| formula | space group | case | method | remark | result | measured |
|---|---|---|---|---|---|---|
| Al2ZnSrS5 | No. 14 | - | r2SCAN | - | mean atomic volume 24.1 Å^3/atom | - |
| Cu2NbHf | No. 99 | - | r2SCAN | - | heat of formation -0.01 eV/atom | - |
| Co2Ni | Cmcm | double counting: fixed, bands: pbesol, kelvin: 600 | PBEsol+DMFT at 600 K with a fixed double counting, paramagnetic | - | band gap of the paramagnetic state from DMFT 0.0 eV; DMFT mass enhancement 1/Z 2.21; coefficient of the T-linear electronic heat capacity per formula unit in DMFT 56.6 mJ/(mol K²); max. long-lived local moment mz (DMFT, PM phase) 0.87 Bohr magnetons; maximum DMFT instantaneous local moment √⟨m_z²⟩ 1.64 Bohr magnetons | - |
| ScMgN | No. 166 | - | r2SCAN | the magnetic order is undecided | total magnetic moment per atom 0.00 μB per atom | - |
| CuAg3TeSe | No. 199 | - | HSE06+D3 | - | heat of formation -0.10 eV/atom | - |
| CrZnF4 | No. 2 | - | r2SCAN+U | the magnetic order is undecided | largest site-resolved magnetic moment 3.12 Bohr magnetons; spontaneous magnetization 0.63 T; ferromagnetic stabilization energy relative to the lowest competing magnetic order 0.0 meV per magnetic atom | - |
| B2SeS2 | No. 122 | - | r2SCAN+rVV10 | - | computed minimum direct band gap 3.36 eV | - |
| Ca2Zr4MnZnAs7 | R3m | - | r2SCAN | - | total magnetic moment per atom 0.00 μB per atom | - |
| Hf2Ni9Ge | P4/mmm | - | r2SCAN | - | mass density 10.98 g/cc; E_hull (compound itself excluded from the hull) 20 meV atom⁻¹; atomisation energy per atom 5.27 eV/atom; total density of states (TDOS) at EF 0.16 per eV per atom | - |
| V2PdZn | P4/mmm | - | PBEsol | - | mass density 8.54 g/cc; E_hull (compound itself excluded from the hull) 159 meV atom⁻¹; total density of states (TDOS) at EF 1.03 per eV per atom | - |
| Bi2O3 | No. 145 | - | r2SCAN | - | computed energy band gap 3.24 eV | Bi2O3 (P21/c): band gap = 2.8 eV (approximate) |
| Zn3AlCrN4 | P1 | - | r2SCAN | - | mass density 5.26 g/cc; E_hull (compound itself excluded from the hull) 61 meV atom⁻¹; total density of states (TDOS) at EF 0.09 per eV per atom | - |
| Y3O4 | No. 15 | - | r2SCAN | - | mean atomic volume 15.7 Å^3/atom | - |
| GaLaCa2S5 | No. 62 | - | r2SCAN | - | mean atomic volume 23.1 Å^3/atom | - |
| Ta2NbN5 | Cmcm | - | r2SCAN | - | heat of formation -1.20 eV/atom | - |
| HgAs4 | No. 14 | - | r2SCAN+rVV10 | - | mean atomic volume 25.2 Å^3/atom | - |